DFT results

Formula & Space group & Case & Theory & Result \\
\hline
cubic BaCuGa & P2$_1$3, #198 & - & r²SCAN & shear modulus 20 GPa; Young's modulus 52 GPa \\
chalcopyrite BeSiAs$_2$ & I-42d, #122 & temperature: 300, mass of: As, mass: 31.0 & Boltzmann equation in r²SCAN, with As's mass set to 31 & mean lattice thermal conductivity at 300 K by the Boltzmann equation in r2SCAN, with one element's mass changed 104.36 W/(m K); lattice thermal conductivity in its best direction at 300 K by the Boltzmann equation in r2SCAN, with one element's mass changed 104.99 W/(m K); lattice thermal conductivity in its worst direction at 300 K by the Boltzmann equation in r2SCAN, with one element's mass changed 103.12 W/(m K); ratio of the best direction's lattice thermal conductivity to the worst's at 300 K by the Boltzmann equation in r2SCAN, with one element's mass changed 1.02; mean lattice thermal conductivity with one isotope of each element at 300 K by the Boltzmann equation in r2SCAN, with one element's mass changed 106.06 W/(m K); mean width of the phonons, as a share of their frequency, at 300 K by the Boltzmann equation in r2SCAN, with one element's mass changed 0.26 % \\